First-principles data

PET-MAD-S 1.6 (machine-learned potential) gives ordered In0.5Al0.5Sb0.25As0.75 in Cmmm a G_Hill of 32.74 GPa, a VRH-averaged elastic modulus E of 85.12 GPa, a Poisson's ratio (Hill) of 0.300, a polycrystalline P-wave velocity of 4.387 km/s, a shear sound speed (polycrystalline) of 2.345 km/s and a Debye temperature from elastic wave velocities of 278.4 K.

PBEsol gives CrAl in Pm-3m a B0 of 123 GPa.

PBEsol gives Y3InS6 in Cmc2_1 (-2.25% [100] uniaxial strain, lateral dimensions fixed) a me* of 0.77 m_0.

HSE06 gives powellite (calcium molybdate) a me* of 2.60 m_0.

AM05 predicts that HfNbLiCuSn4 in Pmm2 has an electronic DOS in a window of about ±0.2 eV centered on the Fermi energy of 0.253 states/eV per atom.

HSE06 gives Ca3MgMo4O16 in C2 a calculated minimum direct band gap of 4.206 eV.

LDA predicts that CoCu3 in Cmmm has an average volume per atom of 10.6 Å3/atom.

MACE-MPA-0 (machine-learned potential) predicts that Ga5NAs2Sb2 in R3m (remark: without LO-TO splitting) has a maximum zone-center phonon frequency (no LO-TO splitting) of 508 1/cm.

vdW-DF-C09 predicts that Hf3IrAu2Al3 in P-62m (remark: doubtful: it includes the strain energy of another functional's geometry) has a heat of formation of -0.75 eV per atom.

r²SCAN predicts that Y5Sn3N8 in R-3m has a mass per unit volume of 6.485 g/cc, a mean nearest-neighbour (NN) spacing of 2.423 Å, a unit cell dimension a of 6.910 Å, a unit cell dimension c of 16.95 Å and a mean Sn-site bond distance (CN = 6) of 2.485 Å.

PBEsol predicts that Fe5CoNi2 in I4/mmm (-1% equibiaxial strain in (001)) (remark: doubtful) has an E_strained − E_unstrained of 2.179 meV/atom.

PBEsol gives cobalt mononitride in F-43m (+2% equibiaxial strain in (110)) an electronic DOS in a window of about ±0.2 eV centered on the Fermi energy of 0.725 states/eV per atom, a mean carrier speed at the Fermi energy of 4.876 10⁵ m/s, an E_strained − E_unstrained of 6.137 meV/atom and a mean in-plane stress (negative in compression) of 5.681 GPa.